Simulation summary

| Formula | Symmetry | Case | Method | Remark | Result |
|---|---|---|---|---|---|
| Fe₄Ir₂GaGe | P4̄m2, No. 115 | - | PBEsol+DMFT | - | largest lasting moment of a d shell in the paramagnet 2.561 μB; largest instantaneous moment of a d shell 2.771 μB |
| Zr₂Ni₂P₃ | P1̄, No. 2 | - | PBEsol+DMFT | - | largest lasting moment of a d shell in the paramagnet 0.047 μB; largest instantaneous moment of a d shell 0.992 μB |
| CoPt₄ | I4/m, No. 87 | (110)-oriented surface, thickness t = 12.9 Å | PBEsol+DMFT | - | largest lasting moment of a d shell in the paramagnet 1.604 μB; largest instantaneous moment of a d shell 1.910 μB; mass enhancement of the quasiparticles 2.594 |
| cubic perovskite BaMoO3 | Pm-3m | Sc substituting for Ba, 25% Sc | PBEsol+DMFT | - | largest lasting moment of a d shell in the paramagnet 0.715 μB; largest instantaneous moment of a d shell 1.845 μB |
| Mg₂InCr₃S₈ | R3̄m, No. 166 | - | PBEsol+DMFT | not the ground state | largest lasting moment of a d shell in the paramagnet 3.165 μB; largest instantaneous moment of a d shell 3.365 μB |
| Ba₂NiO₄ | I4/mmm, No. 139 | K replacing Ba, 25% K doping | PBEsol+DMFT | - | largest lasting moment of a d shell in the paramagnet 0.374 μB; largest instantaneous moment of a d shell 1.329 μB |
| Cu2MnSiS4 | I-42m | Ga substituting for Si, 1 in 5 | PBEsol+DMFT | - | largest lasting moment of a d shell in the paramagnet 4.771 μB; largest instantaneous moment of a d shell 4.796 μB |
| RuIr2Co | P4/mmm | - | PBEsol+DMFT | - | largest lasting moment of a d shell in the paramagnet 0.525 μB; largest instantaneous moment of a d shell 1.579 μB; mass enhancement of the quasiparticles 1.419 |
| Ru₂Al₃ | I4/mmm, No. 139 | In replacing Ru, 1/10 substitution | PBEsol+DMFT | - | largest lasting moment of a d shell in the paramagnet 0.075 μB; largest instantaneous moment of a d shell 1.384 μB |
| LaPdMnGe2 | I-4m2 | (100) surface, 4.2 Å film | PBEsol+DMFT | - | largest lasting moment of a d shell in the paramagnet 3.555 μB; largest instantaneous moment of a d shell 3.697 μB |
| VCr₃Fe₁₀ | Amm2, No. 38 | - | PBEsol+DMFT | - | largest lasting moment of a d shell in the paramagnet 1.948 μB; largest instantaneous moment of a d shell 2.413 μB |
| Co7Ga | Fm-3m | Ge substituting for Ga, 1 in 4 | PBEsol+DMFT | - | largest lasting moment of a d shell in the paramagnet 0.774 μB; largest instantaneous moment of a d shell 1.632 μB |
| LaCo₂ | P6/mmm, No. 191 | (112̄0)-oriented surface, thickness t = 9.7 Å | PBEsol+DMFT | - | largest lasting moment of a d shell in the paramagnet 0.930 μB; largest instantaneous moment of a d shell 1.612 μB; mass enhancement of the quasiparticles 2.385 |
| TaFePt14 | P4/mmm | - | PBEsol+DMFT | - | largest lasting moment of a d shell in the paramagnet 2.684 μB; largest instantaneous moment of a d shell 2.833 μB |
| γ-Nb₄N₃ | - | Co replacing Nb (5-fold site), 1/20 substitution | PBEsol+DMFT | - | largest lasting moment of a d shell in the paramagnet 1.829 μB; largest instantaneous moment of a d shell 1.974 μB |
| TbNi₂Ge₂ | I4/mmm, No. 139 | - | PBEsol+DMFT | - | largest lasting moment of a d shell in the paramagnet 0.081 μB; largest instantaneous moment of a d shell 0.989 μB; mass enhancement of the quasiparticles 1.220 |
| V₂ReMoS₈ | Pmm2, No. 25 | neutral Mo self-interstitial, 24 atoms/cell | PBEsol+DMFT | - | largest lasting moment of a d shell in the paramagnet 2.416 μB; largest instantaneous moment of a d shell 2.774 μB |
| V₆AlSn | Pm3̄, No. 200 | - | PBEsol+DMFT | - | largest lasting moment of a d shell in the paramagnet 0.449 μB; largest instantaneous moment of a d shell 1.951 μB |
| Ag₂Cr₂TiSe₆ | P3̄1m, No. 162 | - | PBEsol+DMFT | - | largest lasting moment of a d shell in the paramagnet 3.184 μB; largest instantaneous moment of a d shell 3.413 μB |
| La₂IrNi₄Sb₃ | P4̄m2, No. 115 | - | PBEsol+DMFT | - | largest lasting moment of a d shell in the paramagnet 0.146 μB; largest instantaneous moment of a d shell 1.005 μB |
| Hf3VC2As2 | P3m1 | - | PBEsol+DMFT | - | largest lasting moment of a d shell in the paramagnet 0.253 μB; largest instantaneous moment of a d shell 1.842 μB |
| ZrFe6Ge6 | P6/mmm | - | PBEsol+DMFT | not the ground state | largest lasting moment of a d shell in the paramagnet 0.989 μB; largest instantaneous moment of a d shell 1.927 μB |
| AlVO₃ | C2/m, No. 12 | - | PBEsol+DMFT | - | largest lasting moment of a d shell in the paramagnet 1.933 μB; largest instantaneous moment of a d shell 2.144 μB |
| VMnRuZn | F4̄3m, No. 216 | - | PBEsol+DMFT | - | largest lasting moment of a d shell in the paramagnet 2.453 μB; largest instantaneous moment of a d shell 2.963 μB |
| TiAl₇ | Fm3̄m, No. 225 | neutral Al monovacancy (next to 12 Al), 32 atoms/cell | PBEsol+DMFT | - | largest lasting moment of a d shell in the paramagnet 0.227 μB; largest instantaneous moment of a d shell 1.704 μB |
| MoCoPt₁₄ | P4/mmm, No. 123 | - | PBEsol+DMFT | - | largest lasting moment of a d shell in the paramagnet 1.715 μB; largest instantaneous moment of a d shell 1.892 μB |
| MoMnGaN | P3̄m1, No. 164 | neutral Mo antisite on the Mn site, 32 atoms/cell | PBEsol+DMFT | - | largest lasting moment of a d shell in the paramagnet 2.083 μB; largest instantaneous moment of a d shell 2.702 μB |
| Rb₂NbCl₆ | Fm3̄m, No. 225 | (111)-oriented surface, thickness t = 5.7 Å | PBEsol+DMFT | - | largest lasting moment of a d shell in the paramagnet 0.929 μB; largest instantaneous moment of a d shell 1.591 μB |
| Ag2Cu3Al | - | (001) film, about 13 Å thick (on the ordered crystal's own axes), with Ni for the outermost Ag | PBEsol+DMFT | - | largest lasting moment of a d shell in the paramagnet 0.216 μB; largest instantaneous moment of a d shell 0.977 μB; mass enhancement of the quasiparticles 1.445 |
| B20 PtAl | P213 | Ru substituting for Al, 1 in 16 | PBEsol+DMFT | - | largest lasting moment of a d shell in the paramagnet 0.504 μB; largest instantaneous moment of a d shell 1.606 μB |
| K₂NbCl₂Br₄ | C2/m, No. 12 | - | PBEsol+DMFT | - | largest lasting moment of a d shell in the paramagnet 0.931 μB; largest instantaneous moment of a d shell 1.640 μB |
| ScCrO3 | Pnma | (001) surface, 7.5 Å film | PBEsol+DMFT | not the ground state | largest lasting moment of a d shell in the paramagnet 2.878 μB; largest instantaneous moment of a d shell 3.027 μB |